Calculated properties

gaseous SiH3(CF3)⁺, doublet, cation of: (trifluoromethyl)silane | ωB97X-D3(BJ) (remark: the ion is at best metastable) | distance from the silicon centre to a ligand hydrogen atom: 1.469 angstrom | Si–C distance: 2.385 angstrom | C–Si–H valence angle: 96 deg | angle subtended at Si by two H atoms: 119 deg
elementary step SiHI3* → SiI3* + H* on the Si-terminated (011) surface of IrSi (axes b < a < c) | harmonic transition-state theory on r²SCAN+rVV10//rev-vdW-DF2 (remark: the same calculation in rev-vdW-DF2 missed its lab check on barriers; the path may rise further; it probably has a faster way to split; only an estimate, as no saddle converged; a reactant or product has no intact minimum; further bonds break past the saddle) | lg(k_rev/s⁻¹) at 300 °C, site-normalised, unit coverages: -3.4
OH-terminated α-cristobalite SiO2(101) with 4.9 single Si-OH groups per nm², band of the O-H stretch of weakly hydrogen-bonded OH bonded to Hf and Si (one mode per cell) at the reacting site after the step O-HfCl3* + H2S → O-HfCl2(SH)* + HCl (earlier: HfCl4 binds at O-H and loses Cl as HCl), 1.6 nm² cell | DFT (PBEsol) (remark: the product may have lower forms) | average length of the bonds undergoing the stretching vibration: 0.993 angstrom
elementary step MoF* → Mo* + F* on Mo(110) in the presence of 8.9 preadsorbed C* per nm², 1.12 nm² cell | harmonic transition-state theory on optB88-vdW//rev-vdW-DF2 (remark: the same calculation in rev-vdW-DF2 missed its lab check on clean surfaces' barriers; the surface itself rearranges; the layer rearranges into a lower form than its reference; the layer has a lower arrangement that the search missed; the barrier may be too high, as the path starts above the reactants' lowest state; the layer rearranges into a higher form than its reference, and a lower one may exist; may include a further rebuilding of the surface; the barrier may be too low, as DFT didn't follow the whole path) | lg(k_rev/s⁻¹) at 300 °C, site-normalised, unit coverages: 0.7
ZnInGaO4 in R3m, Rh on In's site | HSE06 hybrid DFT (remark: less sure for a partly filled d or f shell; the host's gap may be too narrow) | (+/0) donor level above the valence band: 1.14 eV | (+/0) donor level below the conduction band: 1.89 eV
gaseous Ru(CO)4, name: tetracarbonylruthenium | binary-encounter-Bethe (BEB) theory on Hartree-Fock orbitals with an ωB97M-V threshold (remark: not checked against measurements; Hartree-Fock's electronic state may differ from DFT's) | rate coefficient for ionization by electron impact (Maxwell–Boltzmann distribution, k_BT_e = 2 eV): 5.1e-16 m³/s | rate coefficient for ionization by electron impact (Maxwell–Boltzmann distribution, k_BT_e = 3 eV): 3.2e-15 m³/s | rate coefficient for ionization by electron impact (Maxwell–Boltzmann distribution, k_BT_e = 5 eV): 1.8e-14 m³/s | rate coefficient for ionization by electron impact (Maxwell–Boltzmann distribution, k_BT_e = 10 eV): 9.2e-14 m³/s
RuCpEt(CO)2 adsorbed on bare TiN(100), coverage 0.86 per nm², intact | rev-vdW-DF2 (remark: the same calculation in r2SCAN+rVV10 missed its lab check) | energy of adsorption, negative when adsorption is favorable: -1.28 eV
amorphous 2:3:1 indium-gallium-zinc oxide, O atom (bonded to 1 In, 1 Ga and 1 Zn; 2.08 Å from the defect) at an O vacancy holding two H (charge +2; as one H on metal and a hydroxyl; the missing O was bonded to 2 In, 1 Ga and 1 Zn; nearest metals Ga at 1.8 Å, In at 2.2 Å, Zn at 2.5 Å, In at 2.5 Å and In at 3.6 Å) | HSE06 on r²SCAN geometries (remark: such values missed their lab check; a learned potential made the glass) | ¹⁷O C_Q: 4.53 MHz